Computed values

SnGeO4 (space group Cmmm), -1% biaxial strain in the (001) plane; PET-OMat-S (machine-learned potential) (remark: without LO-TO splitting); top optical phonon: 755 cm-1